Ga6LiSi in R-3m
functional: hybrid DFT (HSE06)
computed smallest direct gap: 0.93 eV

ordered InGeSiAs0.25P0.75 in P2_1
functional: DD-RSH-CAM with spin-orbit coupling
computed bandgap energy: 1.19 eV